| crystal | case | method | remark | Hf 4f EB(defective) − EB(pristine) in the initial-state picture for an atom 2.7 Å from the defect centre [eV] | Hf 4f EB(defective) − EB(pristine) in the initial-state picture for an atom 2.8 Å from the defect centre [eV] | Hf 4f EB(defective) − EB(pristine) in the initial-state picture for an atom 3.1 Å from the defect centre [eV] |
|---|---|---|---|---|---|---|
| monoclinic HfO2 | Ba–Cu defect pair (Ba_Hf–Cu_i), defect charge of -1 | r2SCAN | such values missed their lab check, which had only other elements | -0.34 | -0.24 | -0.45 |